{"compound": "one Ta atom filling a monovacancy 4.7 Å beneath the Al(111) surface", "method": "r2SCAN+rVV10 on rescaled rev-vdW-DF2 geometries", "remark": "the same calculation in rev-vdW-DF2 missed its lab check on pure metals", "E_f(Ta_Al) with respect to solid Ta and Al [eV]": -0.95}
{"compound": "gaseous GaMe(SH)⁻", "system": "anion of: methyl(sulfanyl)gallium", "method": "ωB97M-V//ωB97X-D3(BJ)", "ground-state multiplicity": 1}
{"compound": "gaseous RuOCl⁺", "system": "singlet, cation of: chlorooxoruthenium", "method": "r2SCAN-D4//ωB97X-D3(BJ)", "singlet–triplet splitting ΔE_ST (triplet minus singlet, no ZPE) [eV]": 0.18, "singlet → quintet electronic energy change ΔE [eV]": 0.04}
{"compound": "Sc-doped rocksalt GaN with 41.7% of the cation sites substituted", "system": "stress-free, Ga28Sc20N48 SQS supercell, one configuration", "method": "DFT (LDA)", "remark": "the same calculation in r2SCAN+rVV10 missed its lab check", "total energy relative to the wurtzite structure [meV per formula unit]": 222.7}
{"compound": "SiO on Al/Rh-terminated RhAl(110)", "method": "RPBE//rev-vdW-DF2", "remark": "the same calculation in rev-vdW-DF2 missed its lab check", "adsorption energy, with more negative values meaning stronger binding [eV]": -2.18, "formation energy referenced to gas-phase H2O, SiH4 and H2 [eV]": -0.82}
{"compound": "Si(111), with one H on each top Si atom", "system": "etch step (*Si)SiH2Cl → *SiCl + SiH2(g) (SiH2 leaving), 1.15 nm² cell", "method": "HSE06-D3(BJ)//r2SCAN+rVV10 with a CCSD(T) cluster correction", "remark": "r2SCAN+rVV10 missed its lab check on barriers; a lower path may exist; the products lie above the transition state; the saddle covers only part of the step; the saddle may be that of another motion", "E_act [eV]": 2.32, "overall reaction barrier, taken as the greatest climb from any state to a later one on the energy profile including desorption [eV]": 2.78}
{"compound": "Sb-substituted Si3Ge (P-4m2, 4.17% of the Si sublattice, dopant concentration 1.5×10²¹ cm⁻³)", "system": "ordered alloy, periodic array of neutral dopants, site beside 2 Si and 2 Ge, at the undoped r2SCAN lattice, site symmetry mm2, no spin-orbit coupling", "method": "DFT (r2SCAN)", "remark": "not checked against measurements; another form is close in energy, and other methods may prefer it", "ratio of free-electron concentration to dopant concentration": 1}
{"compound": "[Au(C2O4)(H2O)2]+ in aqueous media", "system": "square planar, singlet, ligand bound by 2 carboxyl O; ligand, in any protonation state: oxalate", "method": "B3LYP-D4/C-PCM with no outer waters", "O–H bond length for the most positively charged H [Å]": 0.979, "zero point energy E_ZP [kJ/mol]": 206.1, "coordination number of Au": 4}
{"compound": "amorphous Ga2O3", "system": "O atom (bonded to 3 Ga; 3.02 Å from the defect) at interstitial H (charge -1; as H on metal; nearest metals Ga at 1.6 Å, Ga at 2.0 Å, Ga at 2.7 Å, Ga at 2.8 Å and Ga at 3.2 Å)", "method": "HSE06 on r2SCAN geometries", "remark": "such values missed their lab check; a learned potential made the glass; usually not the lowest form at this charge", "C_Q(¹⁷O) [MHz]": 4.47}
{"compound": "e + CO(OH)2 → OH + HOCO+ + 2e (dissociative ionization, gas phase)", "system": "parent molecule: carbonic acid", "method": "B2GP-PLYP-D3(BJ)//ωB97X-D3(BJ)", "remark": "this method's mean absolute error is over its lab check's limit", "thermodynamic threshold energy at 0 K [eV]": 12.68}
{"compound": "elementary step Al(CH3)2Cl* + TiBr4* → Al(CH3)2BrCl* + TiBr3* on Al-terminated Al3Ti(110)", "method": "harmonic transition-state theory on RPBE//rev-vdW-DF2", "remark": "an adsorbate has partly split; the program warned about an electronic state; only an estimate, as no saddle converged", "common logarithm of the rate constant of the forward reaction in s⁻¹ per site, at 200 °C and unit coverages": 8.2, "common logarithm of the rate constant of the forward reaction in s⁻¹ per site, at 300 °C and unit coverages": 9.1, "common logarithm of the rate constant of the forward reaction in s⁻¹ per site, at 400 °C and unit coverages": 9.8}
{"compound": "SnO2 (tetragonal, P42/mnm) with 3.12% H occupancy of the O site (1.7×10²¹ cm⁻³)", "system": "without spin-orbit coupling, periodic arrangement of neutral dopant atoms, undoped bulk r2SCAN cell dimensions", "method": "DFT (r2SCAN)", "remark": "the same calculation in HSE06 missed its lab check", "Burstein–Moss shift of the undoped host at the same electron concentration in the rigid-band approximation [eV]": 1.818, "rigid-band electron optical effective mass of the undoped host at equal carrier density [mₑ]": 0.454, "rigid-band unscreened plasma energy of the pristine host at equal electron density [eV]": 2.29}
{"compound": "the gas-phase dissociative ionization e⁻ + NiCl(NH2) → Ni(NH2) + Cl⁺ + 2 e⁻", "method": "PBE0-D3(BJ)//ωB97X-D3(BJ)", "remark": "not checked against measurements", "thermodynamic threshold energy at 0 K [eV]": 17.26}
{"compound": "Mo(CO)6 on an otherwise clean Pt(111) surface", "system": "molecular adsorption, coverage 0.94 nm⁻²", "method": "r2SCAN+rVV10", "remark": "the program warned about an electronic state; at best metastable, as a reacted form is lower in r2SCAN+rVV10", "d_min(C_ads-Pt_surf) [Å]": 1.94, "largest change in d(Mo–C) from the free to the adsorbed molecule [Å]": 0.242, "largest change in d(C–O) from the free to the adsorbed molecule [Å]": 0.024}
{"compound": "zinc indium gallium oxide (ZnInGaO4)", "space_group": "R3m, no. 160", "system": "P incorporated on the O sublattice, lattice site of multiplicity 3 and Wyckoff letter a, bonded to 3 Ga, bond lengths averaging 1.91 Å", "method": "DD-RSH-CAM", "remark": "a lower state may be missing; a further charge may be stable; this method missed its lab check", "most positive thermodynamically stable charge state [e]": 5, "lower end of the stable charge-state range [e]": -1}
{"compound": "P42/nmc-phase Hf0.5Zr0.5O2 with 12.5% Gd and 6.25% Si cation substitution, compensated by vacancies on 3.12% of the O sites", "system": "stress-free, Hf13Zr13Gd4Si2O62 SQS supercell, one configuration", "method": "DFT (r2SCAN)", "remark": "the same calculation in r2SCAN+rVV10 missed its lab check; a more distorted form of the stress-free polar phase is lower; the tetragonal cell is distorted, and is tetragonal only on average", "energy relative to the polar orthorhombic Pca2_1 phase [meV per formula unit]": -54.1}
{"compound": "one added water molecule (whole or as two hydroxyls) in amorphous Ga-Zn oxide (Ga:Zn = 1:1)", "system": "charge 0, as two hydroxyls, with O bonded to Zn at 2.10 Å, Zn at 2.16 Å, Ga at 2.16 Å, and O bonded to Ga at 1.88 Å, Zn at 2.17 Å, Zn at 2.44 Å", "method": "DFT (r2SCAN)", "remark": "a learned potential made the glass", "highest harmonic vibrational frequency of the defect atoms (host fixed) [cm^-1]": 3568, "average net Bader charge on that O [e]": -1.29}
{"compound": "Ag-Sc-Al compound Ag2ScAl", "space_group": "Fm-3m, no. 225", "system": "cell and coordinates from the r²SCAN meta-GGA", "method": "DFT (PBEsol)", "ballistic-limit conductance per cross-sectional area, current crossing the (001) plane [×10¹⁵ S/m²]": 0.522, "ballistic-limit conductance per cross-sectional area, current crossing the (110) plane [×10¹⁵ S/m²]": 0.538, "ballistic-limit conductance per cross-sectional area, current crossing the (111) plane [×10¹⁵ S/m²]": 0.575}
{"compound": "electron-induced dipolar dissociation of gaseous ScBr2(NH2) into Br⁻ and ScBr(NH2)⁺", "method": "r2SCAN-D4//ωB97X-D3(BJ)", "remark": "not checked against measurements", "thermodynamic threshold energy at 0 K [eV]": 7.70}
{"compound": "a-InGaZnO (In:Ga:Zn = 3:1:1)", "system": "O atom (bonded to 2 In and 1 Zn at 1.97 to 2.26 Å), sample 2, generated by quenching, no defect introduced", "method": "LAK on r2SCAN geometries", "remark": "such values missed their lab check; a learned potential made the glass", "C_Q(¹⁷O) [MHz]": 3.17}
{"compound": "gaseous MnF3⁺", "system": "quartet, cation of: manganese trifluoride", "method": "ωB97X-D3(BJ)", "distance from central Mn to ligand F [Å]": 1.635, "θ_F-Mn-F [deg]": 120}
{"compound": "GaSb", "space_group": "F-43m", "system": "coherent twin boundary on (111), a rotation twin, with 2×10²⁰ free holes per cm³", "method": "DFT (r2SCAN)", "dilatation normal to the fault plane [Å]": 0.028}
{"compound": "amorphous SiO2 dried to 1.4 free OH per nm², with strained Si atoms exposed", "system": "reaction [C2H6N]* + MoO2Cl2 → Cl* + [C2H6N]MoO2Cl at a full inhibitor layer of (dimethylamino)trimethylsilane (bound by SiMe3(NMe2) → SiC3H9* + C2H6N*; 0.7 per nm²), 1.45 nm² periodic slab model", "method": "r2SCAN+rVV10", "remark": "one patch of a glass that a learned potential made; the slab has a lower form", "d_TS(Mo–N), reacting atoms [Å]": 2.01, "d_TS(Cl–Si), reacting atoms [Å]": 2.15, "d_TS(Mo–Cl), reacting atoms [Å]": 2.77, "d_TS(N–Si), reacting atoms [Å]": 2.66}
{"compound": "free pair of neutral boron and germanium atoms", "system": "lowest electronic state found, positive when Ge carries the partial positive charge", "method": "scalar-relativistic r2SCAN", "dipole moment with the atoms 0.8 Å apart [D]": 1.07, "dipole moment with the atoms 0.9 Å apart [D]": 1.18, "dipole moment with the atoms 1 Å apart [D]": 1.19, "dipole moment with the atoms 1.1 Å apart [D]": 1.11, "dipole moment with the atoms 1.2 Å apart [D]": 0.52, "dipole moment with the atoms 1.3 Å apart [D]": 0.34}
{"compound": "gaseous WF5(NHMe2)", "system": "name: (dimethylamine)pentafluorotungsten", "method": "ωB97M-V//ωB97X-D3(BJ)", "remark": "not checked against measurements", "electron affinity (adiabatic) [eV]": 1.72}
{"compound": "a-InGaZnO (In:Ga:Zn = 5:1:3)", "system": "O atom (bonded to 3 In and 1 Zn at 2.02 to 2.24 Å), sample 4, generated by quenching, no defect introduced", "method": "LAK on r2SCAN geometries", "remark": "such values missed their lab check; a learned potential made the glass", "C_Q(¹⁷O) [MHz]": 1.28}
{"compound": "gas-phase dissociative electron attachment e⁻ + SnMe3(CH2tBu) → SnMe2(CH2tBu)⁻ + CH3", "method": "B2GP-PLYP-D3(BJ)//ωB97X-D3(BJ)", "remark": "not checked against measurements", "thermodynamic threshold energy at 0 K [eV]": 1.25}
{"compound": "near-interface N vacancy in Al2O3/GaN(0001)", "system": "1.5 Å inside GaN from its Ga-polar (0001) interface with Al2O3 (interface 1), bonded to 4 Ga", "method": "HISS", "remark": "one site in one model; a metastable level in HSE06; the defect moves or rebonds away from this site; includes a wider rearrangement of the stack; not converged with the cell's size; the same calculation in HSE06 missed its lab check", "E(+3/+2) − E_V, with E_V of GaN [eV]": 2.59}
{"compound": "initially bare a-HfO2 with 10.0 HCl adsorbed per nm²", "system": "in-plane supercell area: 1.20 nm2", "method": "rev-vdW-DF2//r2SCAN+rVV10", "remark": "a rebuilt layer, which a real surface needn't reach; one patch of a glass that a learned potential made", "vacuum level shift relative to the unmodified surface, referenced to the electrostatic potential deep in the slab [eV]": 0.80}
{"compound": "zincblende GeSi", "system": "Sb incorporated on the Si sublattice complexed with a H interstitial, ordered compound, not a random alloy, M_tot(q = +2) = 0 μB, M_tot(q = +1) = 1 μB, q = +1 in a local, not global, energy minimum", "method": "HISS", "remark": "one charge is never the lowest (negative U); the pair isn't bound at some charges; such values missed their lab check", "vertical emission energy for radiative electron capture at charge state +2 [eV]": 0.51, "vertical absorption energy for exciting an electron from the defect at charge +1 to the conduction band [eV]": 0.69, "vertical emission energy for radiative hole capture at charge state +1 [eV]": 0.66, "vertical photoionisation energy for hole release from charge state +2 [eV]": 0.84}
{"compound": "gaseous SiMe3(CH2Ph)", "system": "name: (benzyl)trimethylsilane", "method": "ωB97X-D3(BJ)", "zero-point energy E_ZP [eV]": 6.304}
{"compound": "gas-phase oxidative addition Ru(CH3)Cp(CO) + Si2H6 → Ru(SiH3)2(CH3)Cp(CO)", "method": "collision theory for hard spheres 5 Å across", "remark": "not checked against measurements; no saddle was found, and the real rate may be far lower; may be far slower at low pressure", "log10 of an upper bound on the high-pressure-limit rate coefficient in cm³ molecule⁻¹ s⁻¹ at 100 °C": -9.5, "log10 of an upper bound on the high-pressure-limit rate coefficient in cm³ molecule⁻¹ s⁻¹ at 200 °C": -9.4, "log10 of an upper bound on the high-pressure-limit rate coefficient in cm³ molecule⁻¹ s⁻¹ at 300 °C": -9.4, "log10 of an upper bound on the high-pressure-limit rate coefficient in cm³ molecule⁻¹ s⁻¹ at 400 °C": -9.4}